formula, symmetry, functional, result
Pb2SICl, P3m1, HSE06, calculated bandgap 2.4 eV
In2MoSbO8, Cmmm, r²SCAN+U, 44 component of the elastic stiffness tensor in Voigt notation 66.9 GPa; 55 component of the elastic stiffness tensor in Voigt notation 121 GPa; 66 component of the elastic stiffness tensor in Voigt notation 33.8 GPa
Sr3Lu2O6, I4/mmm, r2SCAN, energy separation between the two highest valence bands 0.00 eV
Pr2NCl3, Ibam, r2SCAN, Vzz(N) -0.75 ×10²¹ V/m²; nitrogen electric field gradient (EFG) asymmetry parameter 0.09; abs(CQ) for N 0.369 MHz; highest ν_NQR(N) 0.285 MHz
CmF3, P63/mmc, r2SCAN, net magnetic moment 7 μB per formula unit; spontaneous magnetization 1.58 T
RbAcSiS4, P21/m, r²SCAN+rVV10, Vzz(Rb) -2.25 ×10²¹ V/m²; rubidium electric field gradient (EFG) asymmetry parameter 0.99; abs(CQ) for Rb 7.26 MHz; highest ν_NQR(Rb) 4.19 MHz; Vzz(Ac) -17.4 ×10²¹ V/m²; actinium electric field gradient (EFG) asymmetry parameter 0.82
Rb4TlF5, I4, r2SCAN, calculated SOC-corrected minimum direct gap 4.69 eV
Gd2Ge2O7, P1, HSE06, calculated Eg (direct) 5.64 eV